Calculated properties

compound; space group; case; functional; calculated electronic band gap [eV]
InY2AlN4; P-4m2; +1% uniaxial strain along [100]; HSE06@PBE; 1.2